First-principles data

With HSE06, we obtain for Ba<sub>2</sub>SbF (R-3m) a computed energy gap of 1.5 eV.
Calculations on BeAl2SnAs4 (I-42m) with HSE06 yield a computed energy gap of 1.5 eV.
Calculations on hafnium germanate (I4<sub>1</sub>md) with G0W0 with spin-orbit coupling yield a computed energy gap of 4.3 eV.
Calculations on GaSiSe (P6<sub>3</sub>mc) with r2SCAN+D4 yield a computed energy gap of 1.2 eV.
Calculations on Mg<sub>2</sub>FeTi<sub>3</sub>N<sub>6</sub> (P2/m) with r²SCAN yield a computed energy gap of 0.0 eV.
With r2SCAN+rVV10, we obtain for K<sub>27</sub>Li<sub>5</sub>Si<sub>32</sub> (R3) (nonmagnetic calculation) a computed energy gap of 1.9 eV.
Calculations on SrPtSi (P2<sub>1</sub>3) with r2SCAN+rVV10 yield a computed energy gap of 0.0 eV.
With HSE06, we obtain for calcium gallate (Pna2<sub>1</sub>) a computed energy gap of 4.9 eV.
With DD-r2SCANH with spin-orbit coupling, we obtain for CuAl3PN5 (P-421m) a computed energy gap of 3.4 eV.
Experimentally, GaSe (phase not stated) has a band gap of 2.03 eV. With vdW-DF-cx, we obtain for GaSe (C2/m) a computed energy gap of 1.2 eV.
With HSE06, we obtain for Rb2Zn2ThSeS4 (Cmcm) a computed energy gap of 2.1 eV.
Calculations on Zn<sub>4</sub>InAl<sub>5</sub>S<sub>12</sub> (P1) with HSE06 yield a computed energy gap of 4.0 eV.